Computed values

Rb₄AsBr [C2/c] | r²SCAN+rVV10 | energy of formation -0.9 eV/atom
Cr₃Al [Pm-3n] | r2SCAN | bulk modulus 88 GPa
MnGa₂Br₆ [C2/c] | r²SCAN+U+rVV10 | energy of formation -0.9 eV/atom
BaSr₂S₃ [Immm] | HSE06 | calculated least direct gap 3.48 eV | calculated band gap with spin-orbit coupling 3.24 eV
Ni₂RhI₆ [C2/m] | r²SCAN+U+rVV10 | states at Fermi level with spin-orbit coupling 0.18 per eV per atom
LaCoGa2 [Cmcm] | r2SCAN | energy of formation -0.5 eV/atom
Fe₂MoSi [P4/mmm] | r2SCAN | largest spin moment within a sphere 2.26 μB
PbVO2(PO4) [P21/c] | r2SCAN | shear modulus 32.1 GPa | Young's modulus 84.8 GPa | Poisson ratio 0.32 | density 5.49 g/cm³ | hydrostatic bulk modulus 72.4 GPa | universal anisotropy index 1.0
HfNi2B2 [I4/mmm] | r2SCAN | interband ε2 (0.5 eV) 61 | interband ε2 (0.75 eV) 59 | interband ε2 (1 eV) 51 | interband ε2 (1.25 eV) 34 | interband ε2 (1.5 eV) 22 | interband ε2 (2 eV) 17
Rb₂Ag₂GeSe₄ [Fddd] | r²SCAN+rVV10 | distance to the next valence band 0.10 eV
RhPd2 [I4/mmm] | r2SCAN | nearest neighbours (Rh–Pd) 2.73 Å
Au₃GaSb [P2₁/m] | r2SCAN | states at the Fermi level 0.31 per eV per atom